DFT results

| Formula | System | Functional | Remark | Average bond length d of OH with 1 cation neighbor on the higher-vacuum-level side [Å] | Mean q_Bader of OH bound to 1 cation (face with higher E_vac) [e] |
|---|---|---|---|---|---|
| vacuum-separated HfO2 (011) slab containing 8 cation layers and constructed from the monoclinic structure (space group P21/c) | 37 Å² surface cell, 3 NH3 added to each of the top and bottom faces | r2SCAN+rVV10 | not checked against measurements; sensitive to the arrangement of H | 2.12 | -0.72 |